{"formula": "titanium niobium aluminum carbide (TiNbAlC)", "sg": "P3̄m1, #164", "case": "+2.4% uniaxial strain along [1-100]", "xc": "PBE", "energy relative to the unstrained cell [meV/atom]": 6.746, "uniaxial stress, positive in tension [GPa]": 6.269}
{"formula": "10H-SiC", "sg": "P3m1", "case": "+1.2% uniaxial strain along [1-100]", "xc": "r2SCAN", "energy relative to the unstrained cell [meV/atom]": 2.262, "uniaxial stress, positive in tension [GPa]": 5.917}
{"formula": "barium strontium zirconium oxide (BaSrZr₂O₆)", "sg": "R3m, #160", "case": "+2.25% biaxial strain in the (0001) plane", "xc": "rigid-ion Morse (force field)", "remark": "doubtful", "energy relative to the unstrained cell [meV/atom]": 13.20, "mean in-plane stress, positive in tension [GPa]": 6.300}
{"formula": "anatase titanium(IV) oxide", "case": "+2.4% uniaxial strain along [001], other dimensions held", "xc": "PET-MAD-S 1.6 (machine-learned potential)", "energy relative to the unstrained cell [meV/atom]": 3.688, "uniaxial stress, positive in tension [GPa]": 4.425}
{"formula": "Mg2Cd2Zn3O7", "sg": "R3m", "case": "-2.4% biaxial strain in the (0001) plane", "xc": "SevenNet-0 (machine-learned potential)", "energy relative to the unstrained cell [meV/atom]": 9.045, "mean in-plane stress, positive in tension [GPa]": -4.530}
{"formula": "Bi₂Se₃ (dibismuth triselenide)", "case": "free-standing 2D crystal, +3% biaxial strain in its plane", "xc": "LDA", "energy relative to the unstrained cell [meV/atom]": 13.22, "mean in-plane stress, positive in tension [N/m]": 2.378}
{"formula": "copper cadmium tin oxide (Cu₂CdSnO₄)", "sg": "C2/m, #12", "case": "+2% biaxial strain in the (001) plane", "xc": "PBEsol", "energy relative to the unstrained cell [meV/atom]": 7.194, "mean in-plane stress, positive in tension [GPa]": 4.264}
{"formula": "hafnium titanium vanadium oxide (HfTiV₂O₈)", "sg": "Cmm2, #35", "case": "-1% biaxial strain in the (010) plane", "xc": "PET-OMat-S (machine-learned potential)", "energy relative to the unstrained cell [meV/atom]": 3.980, "mean in-plane stress, positive in tension [GPa]": -5.882}
{"formula": "nickel gallium carbide (Ni₉Ga₃C)", "sg": "P4/mmm, #123", "case": "+1.5% biaxial strain in the (001) plane, other dimensions held", "xc": "PBE", "energy relative to the unstrained cell [meV/atom]": 5.996, "mean in-plane stress, positive in tension [GPa]": 5.518}
{"formula": "W3Mo2", "sg": "C2/m", "case": "+3% shear strain between [001] and [010]", "xc": "EAM (force field)", "energy relative to the unstrained cell [meV/atom]": 6.175, "shear stress [GPa]": 4.162}
{"formula": "PtPI", "case": "free-standing 2D crystal, +4% biaxial strain in its plane", "xc": "PET-MAD-S 1.6 (machine-learned potential)", "energy relative to the unstrained cell [meV/atom]": 30.78, "mean in-plane stress, positive in tension [N/m]": 2.992}
{"formula": "InGaPAs", "sg": "P3m1, #156", "case": "-3% uniaxial strain along [0001], other dimensions held", "xc": "PET-OMat-S (machine-learned potential)", "energy relative to the unstrained cell [meV/atom]": 9.234, "uniaxial stress, positive in tension [GPa]": -4.028}
{"formula": "ordered W₀.₈₇₅Mo₀.₁₂₅", "sg": "C2/m, #12", "case": "-0.8% uniaxial strain along [010]", "xc": "GFN1-xTB (tight binding)", "energy relative to the unstrained cell [meV/atom]": 1.333, "uniaxial stress, positive in tension [GPa]": -2.849}
{"formula": "BN (boron nitride)", "case": "free-standing 2D crystal, -1.5% biaxial strain in its plane", "xc": "non-SCC DFTB+LJ (tight binding)", "energy relative to the unstrained cell [meV/atom]": 15.56, "mean in-plane stress, positive in tension [N/m]": -6.312}
{"formula": "cesium bismuth fluoride (CsBiF₄)", "sg": "R3̄m, #166", "case": "+2.25% shear strain between [0001] and [1-100]", "xc": "PET-OMAD-S (machine-learned potential)", "energy relative to the unstrained cell [meV/atom]": 0.559, "shear stress [GPa]": 0.409}
{"formula": "SiGe", "sg": "P-3m1", "case": "+4.5% biaxial strain in the (0001) plane", "xc": "PBE", "energy relative to the unstrained cell [meV/atom]": 46.59, "mean in-plane stress, positive in tension [GPa]": 6.873}
{"formula": "willemite-II trisilicon tetranitride", "sg": "I4̄3d, #220", "case": "+3% uniaxial strain along [001]", "xc": "non-SCC DFTB (tight binding)", "energy relative to the unstrained cell [meV/atom]": 7.662, "uniaxial stress, positive in tension [GPa]": 8.813}
{"formula": "Al3InAs4", "sg": "P-43m", "case": "+0.5% uniaxial strain along [110]", "xc": "r2SCAN", "energy relative to the unstrained cell [meV/atom]": 0.200, "uniaxial stress, positive in tension [GPa]": 0.532}
{"formula": "AlInGa2S6", "sg": "R3", "case": "+1.5% uniaxial strain along [11-20]", "xc": "SevenNet-l3i5+D3(BJ) (machine-learned potential)", "energy relative to the unstrained cell [meV/atom]": 1.114, "uniaxial stress, positive in tension [GPa]": 1.266}
{"formula": "ordered Hg₀.₅Zn₀.₅Se", "sg": "P3m1, #156", "case": "+1.6% biaxial strain in the (10-10) plane, other dimensions held", "xc": "r2SCAN", "energy relative to the unstrained cell [meV/atom]": 4.997, "mean in-plane stress, positive in tension [GPa]": 1.945}
{"formula": "intermetallic NiFe", "sg": "P4mm, #99", "case": "-1% biaxial strain in the (001) plane", "xc": "PET-OMat-S (machine-learned potential)", "energy relative to the unstrained cell [meV/atom]": 1.651, "mean in-plane stress, positive in tension [GPa]": -2.434}
{"formula": "intermetallic Mn₂Fe₃", "sg": "Fmmm, #69", "case": "-2.4% biaxial strain in the (001) plane", "xc": "MACE-MPA-0 (machine-learned potential)", "energy relative to the unstrained cell [meV/atom]": 11.53, "mean in-plane stress, positive in tension [GPa]": -7.477}
{"formula": "ordered Hf₀.₇₅Zr₀.₂₅O₂", "sg": "P1, #1", "case": "+0.75% shear strain between [010] and [001]", "xc": "PBEsol", "energy relative to the unstrained cell [meV/atom]": 0.199, "shear stress [GPa]": 0.755}
{"formula": "CdHgIn₂Al₂O₈", "sg": "Pm, #6", "case": "-2.4% biaxial strain in the (001) plane", "xc": "PET-OMAD-S (machine-learned potential)", "energy relative to the unstrained cell [meV/atom]": 10.58, "mean in-plane stress, positive in tension [GPa]": -5.999}
{"formula": "platinum nickel silicide (PtNiSi)", "sg": "F4̄3m, #216", "case": "+1.5% biaxial strain in the (110) plane", "xc": "PBEsol", "remark": "doubtful", "energy relative to the unstrained cell [meV/atom]": 3.987}
{"formula": "vanadium gallium sulfide (V₄GaS₈)", "sg": "F4̄3m, #216", "case": "+2.4% uniaxial strain along [001]", "xc": "CHGNet 0.3.0 (machine-learned potential)", "energy relative to the unstrained cell [meV/atom]": 1.147, "uniaxial stress, positive in tension [GPa]": 0.928}
{"formula": "Co2Cu2Al", "sg": "Imm2", "case": "-1.5% uniaxial strain along [100], other dimensions held", "xc": "EAM (force field)", "remark": "doubtful: it relaxed to a cell whose proportions differ from the given one's by over 8%", "energy relative to the unstrained cell [meV/atom]": 1.497, "uniaxial stress, positive in tension [GPa]": -2.654}
{"formula": "Cr2O3", "sg": "R-3c", "case": "+2.4% shear strain between [11-20] and [1-100]", "xc": "PET-OMat-S (machine-learned potential)", "energy relative to the unstrained cell [meV/atom]": 1.862, "shear stress [GPa]": 2.441}
{"formula": "ordered Sn₀.₂₅Si₀.₇₅O₂", "sg": "Cmmm, #65", "case": "+1.2% uniaxial strain along [100]", "xc": "rigid-ion Morse (force field)", "energy relative to the unstrained cell [meV/atom]": 1.391, "uniaxial stress, positive in tension [GPa]": 3.987}
{"formula": "InGaNSb", "sg": "R3m, #160", "case": "+2% biaxial strain in the (0001) plane, other dimensions held", "xc": "MACE-MPA-0 (machine-learned potential)", "energy relative to the unstrained cell [meV/atom]": 6.400, "mean in-plane stress, positive in tension [GPa]": 2.232}
{"formula": "intermetallic NiAgCu₂", "sg": "R3m, #160", "case": "+2% uniaxial strain along [0001]", "xc": "EAM (force field)", "energy relative to the unstrained cell [meV/atom]": 2.442, "uniaxial stress, positive in tension [GPa]": 2.966}
{"formula": "Sc₂SeTe₂", "sg": "P6̄m2, #187", "case": "+2% biaxial strain in the (0001) plane, other dimensions held", "xc": "PBE", "energy relative to the unstrained cell [meV/atom]": 10.17, "mean in-plane stress, positive in tension [GPa]": 2.484}